Simulation summary

amorphous InGaZnO4 of low density (5.53 g/cm³), Zn atom (bonded to 4 O; 3.85 Å from the defect) at an O vacancy (charge +2; the missing O was bonded to 2 In and 1 Ga; nearest metals In at 2.1 Å, In at 2.5 Å, Ga at 2.6 Å, Ga at 3.2 Å and Zn at 3.6 Å) by r²SCAN (remark: such values missed their lab check; a learned potential made the glass; includes a lasting rearrangement of the glass) -> QCC C_Q for Zn-67 22.4 MHz, quadrupolar asymmetry parameter ηQ 0.15